Computed values

A Hg_Al center in monoclinic La2ScAlO6 (space group P2_1/c, #14) (1 out of 4) was studied in DFT-PBEsol (remark: doubtful: the moment doesn't fit the electron count, so bands are partly filled on this k-mesh), where its net μ_spin per cell equals 0.778 Bohr magnetons and its maximum local spin moment equals 0.200 Bohr magnetons. Within DFT (r2SCAN), a V_In^0 center (site 1 of 5) in monoclinic ordered In0.625Al0.375Sb (space group Cm, #8) (48-atom host supercell) (remark: doubtful: the moment doesn't fit the electron count, so bands are partly filled on this k-mesh) is found to have a net μ_spin per cell of 1.128 Bohr magnetons and a maximum local spin moment of 0.311 Bohr magnetons. Ge substituting for I in KIO2F2 (space group Pca21) (1 in 4) was studied in DFT (r2SCAN), where its net μ_spin per cell equals 1 Bohr magnetons and its maximum local spin moment equals 0.315 Bohr magnetons. A Hf_Ta center (site 2 of 2) in triclinic BiTaO4 (space group P-1, #2) (1 out of 4) was studied in DFT-PBEsol (remark: doubtful: the moment doesn't fit the electron count, so bands are partly filled on this k-mesh), where its net μ_spin per cell equals 0.845 Bohr magnetons and its maximum local spin moment equals 0.146 Bohr magnetons. Within BEEF-vdW, an As_Te center in hexagonal ordered InTe0.5Se0.5 (space group P-6m2, #187) (12.5% As substitution) (remark: doubtful) is found to have a net μ_spin per cell of 0.331 Bohr magnetons and a maximum local spin moment of 0.030 Bohr magnetons. A V_Sr^0 center (site 2 of 2) in tetragonal Sr5Cu2O8 (space group I4/mmm, #139) (45-atom host supercell) was studied in DFT-PBEsol (remark: doubtful: the moment doesn't fit the electron count, so bands are partly filled on this k-mesh), where its net μ_spin per cell equals 1.704 Bohr magnetons and its maximum local spin moment equals 0.149 Bohr magnetons. A Fe_La^0 center in rhombohedral NaLa2FeO6 (space group R-3, #148) (30-atom host supercell) was studied in DFT-PBEsol, where its net μ_spin per cell equals 14 Bohr magnetons and its maximum local spin moment equals 3.760 Bohr magnetons. A V_Cd^0 center (site 1 of 2) in monoclinic MgCd2Zn4S7 (space group Cm, #8) (28-atom host supercell) was studied in DFT (r2SCAN) (remark: doubtful: the moment doesn't fit the electron count, so bands are partly filled on this k-mesh), where its net μ_spin per cell equals 1.884 Bohr magnetons and its maximum local spin moment equals 0.334 Bohr magnetons.